Simulation summary

| formula | symmetry | case | theory | remark | compression modulus [GPa] | experiment |
|---|---|---|---|---|---|---|
| Mn2Rh3Ge | P-3m1, no. 164 | - | DFT (PBEsol) | - | 218 | - |
| YRu2NiGa4 | R-3m, no. 166 | - | DFT (r2SCAN) | - | 130 | - |
| Sc4CdCu2Zn | R-3m | - | DFT (PBEsol) | - | 88 | - |
| Kr | Fm-3m, no. 225 | - | PET-OMat-S+D3(BJ) (machine-learned potential) | - | 4 | Kr (fcc, Fm-3m): bulk modulus = 3.5 GPa (low temperature) |
| Sc4PSeS2 | P2/m, no. 10 | - | PET-OMat-S (machine-learned potential) | - | 91 | - |
| FeCo2PtN | P4/mmm, no. 123 | - | DFT (PBEsol) | - | 260 | - |
| Au2CdGeS3Se | Cm, no. 8 | - | PET-OMat-S (machine-learned potential) | doubtful: the cell is unstable against strain in DFT | 23 | - |
| C7H5As | Pc, no. 7 | - | rVV10 | - | 9 | - |
| ErMoO4 | I41/amd, no. 141 | - | MACE-MPA-0 (machine-learned potential) | - | 123 | - |
| CsSrP | P4/nmm | - | DFT (r2SCAN) | - | 21 | - |
| NbAs2 | C2/m, no. 12 | initial space group C2/m | PET-OMat-S (machine-learned potential) | - | 110 | - |
| SrY2H8 | P4/mmm | - | DFT (PBEsol) | - | 42 | - |